Simulation summary

According to binary-encounter-Bethe (BEB) theory on G0W0 levels//ωB97X-D3(BJ), gaseous InMe2(OCH2CF3) (name: dimethyl(2,2,2-trifluoroethoxo)indium) (remark: this method missed its lab check) has a peak electron-impact total ionization cross section (TICS) of 19.7 Å².

According to optB88-vdW//rev-vdW-DF2, the fragmentation of surface-bound CH3NC(CH3)NCH2 into CH3NC(CH3)N and CH2 adsorbates on NiSi(010) (Ni and Si in the terminating layer, unit cell edges b < a < c) (remark: not checked against measurements) has a reaction energy with each species adsorbed separately of -0.20 eV.

At the HSE06 hybrid DFT level, an O vacancy with added F near the interface of monoclinic HfO2(001) on amorphous SiO2 (within non-crystalline SiO2, 6.2 Å from interface no. 1) (remark: one site in one model; includes a wider rearrangement of the stack; not checked against measurements) shows a binding energy (positive if bound) relative to interstitial F 4.7 Å into the amorphous SiO2 (Fermi level at the VBM of monoclinic HfO2) of 1.15 eV and a binding energy (positive if bound) relative to interstitial F 4.7 Å into the amorphous SiO2 (Fermi level at mid-gap of monoclinic HfO2) of 1.15 eV.

According to binary-encounter-Bethe (BEB) theory on Hartree-Fock orbitals with an ωB97M-V threshold, gaseous Al(vinyl)Cl (name: chloro(vinyl)aluminium) (remark: this method missed its lab check) has a peak electron-impact total ionization cross section (TICS) of 11.3 Å².

According to r²SCAN+rVV10, a shorted capacitor of tetragonal (P4mm) PbTiO3 (001) on SrO-ended SrRuO3(001) and under Pd(001) (17 cation planes thick, ending in TiO2, cubic perovskite SrRuO3 and fcc Pd strained to fit the film, abrupt single-domain model, polarized away from the top interface) (remark: not checked against measurements; carriers spilled into the film in r2SCAN+rVV10, so barriers and fields reflect a pinned band edge, not the interface) has an electric field in the film perpendicular to the interfaces (positive in the polarisation direction) of -4.1 MV/cm.

At the HSE06 hybrid DFT level, a barium substitutional on hafnium paired with a fluorine substitutional on oxygen in baddeleyite-type HfO2 (lowest-energy configuration for each charge state) (remark: its two charges lie on unlike sites or axes; not checked against measurements) shows a defect level E(-1/-3) − Ev, hydrostatic strain with ΔV/V₀ = -1.5% of 5.662 eV, a defect level E(-1/-3) − Ev, hydrostatic strain with ΔV/V₀ = +1.5% of 5.635 eV, a defect level E(-1/-3) − Ev, uniaxially stressed along [100] to -1% strain of 5.635 eV and a defect level E(-1/-3) − Ev, uniaxially stressed along [100] to +1% strain of 5.627 eV.

At the PBE0-D3(BJ)//ωB97X-D3(BJ) level, the gas-phase protolysis MoO2(acac)2 + CH3CH(CH3)OH → MoO2(CH3CH(CH3)O)(acac) + Hacac (Hacac: acetylacetone (enol), acac: acetylacetonate) (remark: the same calculation in ωB97M-V missed its lab check on activation energies; the saddle lies below the separated products) shows an enthalpy barrier at 298 K with respect to the free reactants on the singlet potential energy surface of -23.7 kJ/mol.

At the harmonic transition-state theory on rev-vdW-DF2 level, CH3CH2OH* → CH2CH2OH* + H* on Mo(110) already carrying 1.8 × 10¹⁴ CH2CHCHCH2/cm² (supercell area of 1.12 nm²) (remark: this method missed its lab check on clean surfaces' barriers; the layer has a lower arrangement that the search missed; any barrier to entering the layer is left out) shows a base-10 logarithm of the reaction probability per incident gas molecule at 300 °C, if not blocked by the layer of -3.2.

According to RPBE ΔSCF on r²SCAN+rVV10 geometries, a Pt atom (in C3H9Pt; bonded to 3 C, and to 4 Al of the surface) of reacted Pt(MeCp)Me3 (split into C3H9Pt (on Al) and C6H7 (on Al)) on adsorbate-free Al(111) (areal coverage of 0.91 per square nanometer) (remark: not checked against measurements; other products may be lower; less sure for a transition metal in a compound) has a core-level Pt 4f7/2 binding-energy shift (relative to Pt bonded to 8 C in gaseous Pt(MeCp)Me3, after adding the adsorbate-free surface's work function) of -2.06 eV.

At the r²SCAN with semicore states level, an O atom (bonded to 2 Ga and 1 Zn at 1.84 to 2.07 Å) in amorphous Ga-Zn oxide (Ga:Zn = 1:1) (defect-free, quenched sample 7) (remark: such values missed their lab check; a learned potential made the glass) shows a ¹⁷O NMR quadrupolar coupling parameter C_Q of 5.02 MHz.

At the G0W0@ωB97X-D3(BJ)//ωB97X-D3(BJ) level, gaseous Hf(NEtMe)4 (name: tetrakis(ethylmethylamido)hafnium (TEMAH)) (remark: not checked against measurements) shows a binding energy of occupied level 1 counted down from the HOMO, degenerate levels counted once of 7.6 eV, a binding energy of occupied level 2 counted down from the HOMO, degenerate levels counted once of 8.2 eV, a binding energy of occupied level 3 counted down from the HOMO, degenerate levels counted once of 10.6 eV, a binding energy of occupied level 4 counted down from the HOMO, degenerate levels counted once of 10.7 eV, a binding energy of occupied level 5 counted down from the HOMO, degenerate levels counted once of 11.1 eV and a binding energy of occupied level 6 counted down from the HOMO, degenerate levels counted once of 12.2 eV.

According to TASK on r²SCAN geometries, InGaZnO4 (R3m) doped with iodine to 7.7×10²⁰ atoms/cm³ (1.56% of the oxygen sites) (Ga and Zn separated into different layers, periodic neutral dopants, 1Ga+3Zn neighbor site, undoped r2SCAN lattice parameters, w/o SOC) (remark: not checked against measurements) has an impurity scattering potential for electrons (rms matrix element times cell volume) at q = 0.60 Å⁻¹ and 1.09 eV from the conduction band edge of 19 eV Å³.

At the r2SCAN meta-GGA level, a hafnium substitutional on aluminum paired with a scandium substitutional on aluminum in wurtzite AlN (charge +1, atom: N with 2 Al at 1.88 to 1.89 Å, 1 Hf at 2.01 Å and 1 Sc at 2.10 Å, 2.0 Å from the defect) shows a ground-state q_Bader(N) of -2.04 e and a change in N Bader charge relative to the perfect crystal of 0.36 e.

According to HSE06 hybrid DFT, a zirconium substitutional on cadmium in zincblende CdTe (remark: spin-orbit coupling matters here, and is left out; less sure for a partly filled d or f shell) has a double donor level (+2/+1) above Ev of 0.80 eV, a double donor level (+2/+1) below Ec of 0.78 eV, a donor level (+1/0) above Ev of 1.49 eV and a donor ionization energy (+1/0) of 0.08 eV.

According to LAK on r²SCAN geometries, an O atom (of a hydroxyl; neighbours In at 2.10 Å (which has 5 O), In at 2.20 Å (6 O); H at 1.008 Å; 1.01 Å from the defect) at interstitial H (charge +1; as a hydroxyl; nearest metals Zn at 2.5 Å, In at 2.6 Å, In at 2.7 Å, Zn at 2.9 Å and In at 3.1 Å) in amorphous In-Ga-Zn-O (In:Ga:Zn = 2:1:2) (remark: such values missed their lab check; a learned potential made the glass) has a ¹⁷O NMR quadrupolar coupling parameter C_Q of 6.35 MHz and a quadrupolar asymmetry parameter ηQ of 0.42.

According to RPBE, H diffusion along the Σ5 (310)[001] symmetric tilt grain boundary in fcc Cu (remark: the same calculation in r2SCAN missed its lab check) has an energy of H in the substitutional position above its ground-state configuration there of 0.50 eV and an energy penalty for interstitial occupancy by H relative to its most stable state there of 0.00 eV.

At the r2SCAN meta-GGA level, an O atom (bonded to 4 Zn; 3.23 Å from the defect) at an O vacancy with one H 2.3 Å away (charge -1; as H on metal; the missing O was bonded to 1 Ga and 3 Zn; the metals nearest to the vacant site are Zn at 1.3 Å, Ga at 1.5 Å, Zn at 2.0 Å, Zn at 2.4 Å and Zn at 3.5 Å) in amorphous ternary oxide containing gallium and zinc in a mole ratio of 1 to 5 (remark: such values missed their lab check; a learned potential made the glass; metals trap two of the electrons, and in HSE06 such forms are almost never as stable as charge +1; the sign means little, as η is near 1) shows a ¹⁷O NMR quadrupolar coupling parameter C_Q of -1.71 MHz and a quadrupolar asymmetry parameter ηQ of 0.92.

According to HSE06 (relaxed in HSE06), interstitial hydrogen in amorphous indium titanium oxide (In:Ti = 5:1) (realization no. 3 of the 155-atom cell, electron chemical potential at the CBM, atomic reference ½H2) (remark: a learned potential made the glass; the activation energy is too high, to judge by measurements on In-Ga-Zn oxides) has an E_form,min + E_mig (long-range), charge +1 of 0.33 eV.

According to r²SCAN+rVV10, the etch reaction SnF4(s) + 2 H2O(g) → SnF2(OH)2(g) + 2 HF(g) of SnF4 (bulk) (space group I4/mmm) has an energy change of the overall reaction per etched atom of 2.60 eV.

According to HSE06+rVV10 on r²SCAN+rVV10 geometries, Cs adatom on a free-standing 1T-ZrS2 monolayer containing a single top-layer S vacancy (remark: not checked against measurements) has a through-layer migration barrier for an atom landing on the upper face, relative to its landing site of 4.99 eV and a permeation barrier through the sheet from the lower side, relative to the adsorption site where the atom lands of 5.04 eV.

According to PBE0-D4//rev-vdW-DF2, solid C3H6AsN (SMILES C[As](C)C#N) (molecular crystal, sp. gr. P-1, Z(primitive) = 2) (remark: the same calculation in rev-vdW-DF2 missed its lab check on differences between like compounds) has a sublimation energy at 0 K without ZPE of 73.1 kJ/mol, a latent heat of sublimation at 298 K of 67.9 kJ/mol and a van der Waals (D4) contribution to the static-lattice sublimation energy of 54.8 kJ/mol.

At the transition-state theory on PBEsol with r²SCAN+rVV10's prefactor level, an isolated Mn adatom on Ta(110) under 1.5% biaxial tensile strain (remark: not checked against measurements) shows a single-path hopping rate in the most favorable direction at 25 °C of 160000 s⁻¹, a single-path hopping rate in the most favorable direction at 100 °C of 4.5e+06 s⁻¹, a single-path hopping rate in the most favorable direction at 250 °C of 2e+08 s⁻¹ and a single-path hopping rate in the most favorable direction at 400 °C of 1.7e+09 s⁻¹.

At the harmonic transition-state theory on optB88-vdW//rev-vdW-DF2 level, the reaction BH3* → BH2* + H* on Rh(111) precovered with 1.9 acac per nm² (1.57 nm² cell, acac: acetylacetonate) (remark: the same calculation in rev-vdW-DF2 missed its lab check on clean surfaces' barriers; any barrier to entering the layer is left out) shows a base-10 logarithm of the reaction probability per incident gas molecule at 300 °C, if not blocked by the layer of 0.0.

According to ωB97X-D3(BJ), the oxidative addition RuCl4(g) + N2H4(g) → Ru(NH2)2Cl4(g) (remark: spin-contaminated; a species has a lower, rearranged form; the path may end in a higher isomer of the product) has a charge on the ruthenium centre in the product by Hirshfeld partitioning of 0.56 e.